r2SCAN run on a-In-Zn-O (cation ratio In:Zn = 1:1), O atom (bonded to 1 In and 2 Zn; to 2 In and 2 Zn without the defect; 3.00 Å from the defect) at an O vacancy (charge +2; the missing O was bonded to 1 In and 2 Zn; nearest metals Zn at 2.0 Å, Zn at 2.1 Å, In at 2.2 Å, Zn at 3.4 Å and Zn at 3.6 Å) (remark: not checked against measurements; a learned potential made the glass; without the cell's charged background, about 0.2 eV higher per unit of positive charge; with the core hole its sign may differ) finished: O 1s binding energy shift in the initial-state approximation, relative to the O mean in the pristine film = -0.22 eV, ΔEB(O 1s, initial state) with respect to the same site in the defect-free cell = -0.27 eV
r²SCAN+rVV10 run on polar orthorhombic ZrO2 (space group Pca2_1) with 9.38% of the cations replaced by Y and 9.38% by V, stress-free, one quasi-random Zr26Y3V3O64 cell, uniform polarization reversal with the polar and spacer layers swapping roles (remark: not checked against measurements; the polar phase is strongly distorted) finished: energy barrier to polarisation reversal, ΔEb = 21.3 meV per formula unit, ΔE between final and initial polarization states, E_final − E_initial, with dopants kept on their original sites = 11.8 meV per formula unit, spontaneous polarisation along c, taken as half the switched charge = 38.4 μC/cm2
PBEsol run on single adatom of Zn at a step of type A (square microfacet) on Pd(111) finished: E(step foot) − E(terrace) = -0.826 eV
HSE06 run on zircon-type hafnium silicate, Al_{Si}–B_{Si} complex, charge -1, spin 1/2, about Cs symmetry, nucleus: B with 4 O at 1.45 to 1.62 Å, part of the defect, 1.62 Å from the atom with the most spin (remark: in a test radical the isotropic part was over 25% off the all-electron value) finished: isotropic hyperfine parameter a for ¹¹B = -13.7 MHz, ¹¹B anisotropic hyperfine constant b (A∥ = a + 2b) = 2.88 MHz
r2SCAN run on a-In–Ga–Zn–O with cation ratio In:Ga:Zn = 4:1:1, O atom (bonded to 1 In, 1 Ga and 1 Zn; to 2 In, 1 Ga and 1 Zn without the defect; 1.89 Å from the defect) at interstitial H (charge -1; as a hydroxyl; nearest metals In at 2.4 Å, Ga at 2.5 Å, In at 2.5 Å, In at 2.6 Å and Zn at 2.7 Å) (remark: not checked against measurements; a learned potential made the glass; it may ionize in a larger cell; metals trap two of the electrons, and in HSE06 such forms are almost never as stable as charge +1; includes a lasting rearrangement of the glass; without the cell's charged background, about 0.2 eV higher per unit of positive charge; with the core hole its sign may differ) finished: O 1s binding energy shift in the initial-state approximation, relative to the O mean in the pristine film = 0.04 eV, ΔEB(O 1s, initial state) with respect to the same site in the defect-free cell = -0.03 eV
rev-vdW-DF2 run on single F adatom on bare CoSi2(111), ending in a Si-Co-Si trilayer (remark: the same calculation in r2SCAN+rVV10 missed its lab check on barriers) finished: Ed (hopping, easiest direction) = 1.106 eV
r²SCAN+rVV10//rev-vdW-DF2 run on formation of SiBrI* and I* from adsorbed SiBrI2 on (010)-oriented ScSi with Sc/Si surface termination (Miller indices for c < a < b) (remark: not checked against measurements) finished: ΔE_rxn (species adsorbed separately) = -1.20 eV
binary-encounter-Bethe (BEB) theory on G0W0 levels//ωB97X-D3(BJ) run on gaseous SiCl3(NMe2), name: trichloro(dimethylamino)silane (remark: not checked against measurements) finished: electron-impact ionisation rate coefficient for Maxwellian electrons at kT = 2 eV = 3.7e-16 m³/s, electron-impact ionisation rate coefficient for Maxwellian electrons at kT = 3 eV = 3.5e-15 m³/s, electron-impact ionisation rate coefficient for Maxwellian electrons at kT = 5 eV = 2.5e-14 m³/s, electron-impact ionisation rate coefficient for Maxwellian electrons at kT = 10 eV = 1.4e-13 m³/s
PBEsol run on polar orthorhombic (Pca21) HfO2 with Sc on 12.5% of the cation sites and compensating vacancies on 3.12% of the O sites, (001) film at 0% biaxial strain, one quasi-random Hf28Sc4O62 cell, lowest unconstrained path found for polarization reversal in 32 formula units (remark: not checked against measurements; the path passes a structure below both polar states) finished: energy barrier to polarisation reversal, ΔEb = 16.8 meV per formula unit
HSE06 run on α-alumina (R-3c), Sc_{Al}, net spin 1 μB at charge +1 and 0 μB at charge 0 finished: mass-weighted structural difference ΔQ = (Σ mi ΔR_i²)^½ between charge states +1 and 0 = 1.90 amu^½ Å, maximum displacement of any atom between the q = +1 and q = 0 geometries = 0.27 Å
transition-state theory on r²SCAN+rVV10 run on clean Si(001)-2×1, strained by −1.5% in its plane, reaction Ga (adatom) + Si (top layer) → Ga (top layer) + Si (adatom) (an adatom's exchange into the top layer), 2.29 nm² cell (remark: not checked against measurements) finished: decadic logarithm of the kinetic constant for passing over the barrier, k in s⁻¹, at 400 °C = 0.5, decadic logarithm of the kinetic constant for passing over the barrier, k in s⁻¹, at 600 °C = 3.4, decadic logarithm of the kinetic constant for passing over the barrier, k in s⁻¹, at 800 °C = 5.2, decadic logarithm of the kinetic constant for passing over the barrier, k in s⁻¹, at 1000 °C = 6.4
HSE06 run on an Al vacancy near the interface of pseudomorphic Al0.5Ga0.5N on GaN(0001), 6.0 Å into the Al0.5Ga0.5N from interface 2, the N face, (000-1), of GaN against Al0.5Ga0.5N, at a site bonded to 4 N (remark: one site in one model; this method missed its lab check) finished: isotropic hyperfine coupling constant A_iso of the 14N nucleus with the most spin density, charge state -1 = 17.2 MHz
PBEsol ΔSCF on r²SCAN+rVV10 geometries run on non-crystalline HfO2 carrying 6.7 fluorine atoms per nm² of surface, surface Hf atom (bonded to 6 O, and to Cl of the adsorbate; 3.5 Å below the adsorbate-free surface's top heavy atom) beside reacted Si2Cl6 (split into Cl5FSi2 (with F from the slab, on Hf) and Cl (on Hf)), coverage 0.84 per nm² (remark: its lab check passed, but had no case like this; one small patch, and a learned potential made the glass; the surface is metastable, as it has a lower form; its calibration, in a metal, may not carry over; other products may be lower; less sure for a transition metal in a compound) finished: Hf 4f7/2 binding energy (referenced to the vacuum level of the adsorbate-free surface, calibrated to one measured line) = 21.86 eV
DD-PBE0 on HSE06 geometries run on wurtzite aluminum nitride, S_{N}–Si_{Al} complex, charge +1, spin 1/2, about Cs symmetry, nucleus: Al with 4 N at 1.89 to 1.93 Å, 3.28 Å from the atom with the most spin finished: N↑ − N↓ in the atom's Voronoi cell = 0.017 electrons
LAK on r²SCAN geometries run on a-In–Ga–Zn–O with cation ratio In:Ga:Zn = 3:1:1, O atom (bonded to 4 In at 2.09 to 2.29 Å), defect-free, quenched sample 8 (remark: such values missed their lab check; a learned potential made the glass) finished: ¹⁷O quadrupolar coupling constant C_Q = 2.88 MHz
r²SCAN ΔSCF on HSE06 geometries run on non-crystalline Al2O3 layer over a non-crystalline InGaZn4O7 underlayer, added F atom (bonded to 1 Al at 1.84 Å and 2 Zn at 2.07 to 2.21 Å; 0.3 Å into the amorphous Al2O3 from the interface) at an O vacancy with added F (charge +1; 0.3 Å into the amorphous Al2O3 from the interface) in a stack (remark: atoms' shifts narrowly missed their lab check; one small model of the interface) finished: core-level F 1s binding energy (on a scale that puts the mean O 1s line of the amorphous Al2O3 at 531 eV, calibrated to one measured line of each element) = 686.25 eV
HSE06 run on orthorhombic MgZnO2 (Pmc21), Al_{Mg}, an ordered alloy, with the pure elements as reservoirs (remark: not checked against measurements) finished: defect formation energy at mid-gap = -2.14 eV, thermodynamically stable charge state at EF = E_VBM + Eg/2 = 1 e, formation energy in the +1 charge state with the Fermi level at the valence band maximum = -4.07 eV
transition-state theory with Eckart tunneling on PBE0-D3(BJ)//ωB97X-D3(BJ) run on gas-phase ligand exchange Sc(Me-amd)Cp2 + BH3 → ScHCp2 + BH2N(C(CH3)(NCH3))(CH3), Me-amd: N,N'-dimethylacetamidinate (remark: not checked against measurements; the pair may be trapped as a complex) finished: log₁₀ of the second-order rate constant (cm³ molecule⁻¹ s⁻¹) in the infinite-pressure limit at 100 °C = -21.5, log₁₀ of the second-order rate constant (cm³ molecule⁻¹ s⁻¹) in the infinite-pressure limit at 200 °C = -20.1, log₁₀ of the second-order rate constant (cm³ molecule⁻¹ s⁻¹) in the infinite-pressure limit at 300 °C = -19.1, log₁₀ of the second-order rate constant (cm³ molecule⁻¹ s⁻¹) in the infinite-pressure limit at 400 °C = -18.4
r2SCAN run on alpha-quartz germanium dioxide, Be_{i} migration, path: the lowest for long-range travel along one line, charge +2 (remark: not checked against measurements) finished: activation energy for migration under hydrostatic strain, volume change -1.5% = 0.496 eV, activation energy for migration under hydrostatic strain, volume change +1.5% = 0.485 eV, activation energy for migration under -2% biaxial strain in the (001) plane = 0.508 eV, activation energy for migration under +2% biaxial strain in the (001) plane = 0.473 eV, diffusion barrier for the most favourable orientation under uniaxial [100] loading, strain -1% = 0.518 eV, diffusion barrier for the most favourable orientation under uniaxial [100] loading, strain +1% = 0.498 eV
r²SCAN+rVV10 run on ZrO2:Ce (Pca2₁, Ce on 12.5% of cation sites), (111) film at -2% biaxial strain, one quasi-random Zr28Ce4O64 cell, uniform polarization reversal through the tetragonal structure finished: mean distance moved by the anions relative to the cations = 0.557 Å, anion effective charge Z_eff averaged over its displacement = -1.96 e
DD-PBE0 run on interstitial H in amorphous In-Nb oxide (In:Nb = 5:1), mean over sites (remark: a learned potential made the glass; not checked against measurements; single trapped electrons weren't searched, and may be lower in hybrids) finished: charge transition level ε(+1/-1) below the CBM with the -1 state restricted to the hydride = -0.50 eV
HISS run on zinc-blende ZnS (F-43m), P on S's site, net spin 0 μB at charge +1 and 1 μB at charge 0 (remark: a lower electronic state was found; one vibration describes it poorly; such barriers missed their lab check, and real ones can be far lower) finished: classical barrier for hole capture at charge state 0 (configuration-coordinate diagram) = 0.17 eV
HSE06 run on rhombohedral BaTiO3 (R3m), Mo on Ti's site finished: emission bandwidth at 300 K for hole capture by a center of charge +1 = 0.72 eV
transition-state theory with Eckart tunneling on PBE0-D3(BJ)//ωB97X-D3(BJ) run on gas-phase abstraction ScCp2Cl + CH3 → ScCp2 + CH3Cl (remark: not checked against measurements) finished: log₁₀ of the second-order rate constant (cm³ molecule⁻¹ s⁻¹) in the infinite-pressure limit at 100 °C = -26.9, log₁₀ of the second-order rate constant (cm³ molecule⁻¹ s⁻¹) in the infinite-pressure limit at 200 °C = -23.6, log₁₀ of the second-order rate constant (cm³ molecule⁻¹ s⁻¹) in the infinite-pressure limit at 300 °C = -21.7, log₁₀ of the second-order rate constant (cm³ molecule⁻¹ s⁻¹) in the infinite-pressure limit at 400 °C = -20.4